compound & symmetry & case & functional & result \\
\hline
ZrTaV4 & Pmma & 2 + 2 superlattice & r2SCAN & formation energy -0.01 eV/atom \\
Ni$_{2}$Pd$_{2}$GeSi & P4mm & m/n superlattice, m = 1, n = 1 & r2SCAN & formation energy -0.39 eV/atom \\
LuCuSi & P6$_{3}$/mmc & - & optB88-vdW & density of states within about 0.4 eV of the Fermi level 0.393 states/eV per atom \\
BaSrAu2P2 & I-4m2 & 1 + 1 superlattice & r2SCAN & formation energy -0.95 eV/atom \\
ZrTiSiGe & Pmmm & 1 + 1 superlattice & PBEsol & density of states within about 0.4 eV of the Fermi level 0.579 states/eV per atom \\
MgCrN$_{2}$ & P6$_{3}$/mmc & - & HSE06 & computed band gap 0.57 eV \\
VWB$_{4}$ & Pmma & m/n superlattice, m = 2, n = 2 & r2SCAN & mean distance from W to its 12 nearest neighbours 2.362 Å \\
wolframite-type MnMoO4 & P2/c & - & r2SCAN & largest spin moment on one atom 4.391 μB \\
SrCaNi$_{2}$Sn$_{2}$Ge$_{4}$ & Amm2 & m/n superlattice, m = 1, n = 1 & WC & computed band gap 0.00 eV \\
ZrPtCuIn & P4$_{2}$/mmc & - & PBEsol & formation energy -0.56 eV/atom \\
InGaAl2Sb4 & P222 & - & HSE06 & computed band gap 0.00 eV \\
MnSeS & P-3m1 & m/n superlattice, m = 2, n = 2 & HSE06 & computed band gap 0.00 eV \\